r²SCAN+rVV10 gives NaInGeS3 (P21/m) a volume per atom of 22.1 Å3/atom.